- NbV4Pt5 (No. 123), (110) face, 7.6 Å slab: r2SCAN+SOC average DOS within approximately ±0.2 eV of the Fermi level 1.122 states/eV per atom
- KNa2P (No. 59), (100) face, 4.9 Å slab: r2SCAN surface energy γ 0.4 J/m^2